Computed values

[DFT (r2SCAN)] La₃Au₄Ga₇ (C2/m): ρλ product along the least favorable axis = 32.2 ×10⁻¹⁶ Ω m²
[DFT (r2SCAN)] V₄Mn₂Ga₃C₃ (C2/c): ρλ product along the least favorable axis = 46.5 ×10⁻¹⁶ Ω m², spin polarization of the current = -47 %
[DFT (r2SCAN)] YScAl₂ (P4/mmm): ρλ product along the least favorable axis = 21.8 ×10⁻¹⁶ Ω m²
[DFT (r2SCAN)] Ni₃Co₃S₈ (R3̄m): ρλ product along the least favorable axis = 19.7 ×10⁻¹⁶ Ω m²